Crystal, System, Functional, Remark, Initial-state In 1s core-level binding energy shift relative to the In average in the defect-free film [eV], "Initial-state contribution to the In 1s binding energy shift, referenced to the same atom with no defect present [eV]"
"a-InGaZnO4 (low density, 5.53 g/cc)", "In atom (neighbours O at 2.05, 2.13, 2.16, 2.17 and 2.31 Å; nearest metal Ga at 3.10 Å; 2.26 Å from the defect) at an O vacancy (charge +2; the missing O was bonded to 2 In and 2 Ga; nearest metals In at 2.3 Å, Ga at 2.5 Å, In at 2.6 Å, Ga at 3.0 Å and Ga at 3.3 Å)", r²SCAN, "not checked against measurements; a learned potential made the glass; without the cell's charged background, about 0.2 eV higher per unit of positive charge; with the core hole its sign may differ", 0.54, 0.40
amorphous In-Ga-Zn-O (In:Ga:Zn = 4:2:3), "In atom (bonded to 5 O; 2.58 Å from the defect) at interstitial H (charge +1; as a hydroxyl; nearest metals In at 2.6 Å, In at 2.6 Å, In at 2.7 Å, Ga at 2.8 Å and In at 3.0 Å)", r²SCAN, "not checked against measurements; a learned potential made the glass; without the cell's charged background, about 0.2 eV higher per unit of positive charge; with the core hole its sign may differ", 0.31, 0.40
a-In2O3, "In atom (bonded to 5 O and 1 H; to 6 O without the defect; 1.96 Å from the defect) at an O vacancy holding two H (charge +2; as one H on metal and a hydroxyl; the missing O was bonded to 4 In; nearest metals In at 2.0 Å, In at 2.1 Å, In at 2.7 Å, In at 2.8 Å and In at 3.8 Å)", r²SCAN, "not checked against measurements; a learned potential made the glass; without the cell's charged background, about 0.2 eV higher per unit of positive charge; with the core hole its sign may differ", 0.74, 0.47